DFT results

* Ba3Ag4In2 (C2/m): r²SCAN shortest Ag–In bond length 2.81 angstrom, shortest Ba–Ag bond length 3.39 angstrom
* monoclinic Zr3Ti2Al4 (#12): r²SCAN titanium electric field gradient (V_zz) 2.39 ×10²¹ V/m², electric field gradient asymmetry η at the titanium nucleus 0.81, absolute value of eQV_zz/h at the titanium nucleus 14.3 MHz, highest-frequency Ti NQR line 2.85 MHz
* orthorhombic Ba2Ir3 (#64): r²SCAN calculated energy gap including spin-orbit interaction 0.00 eV
* tetragonal Na2SrCeF8 (#119): r²SCAN calculated energy gap 3.01 eV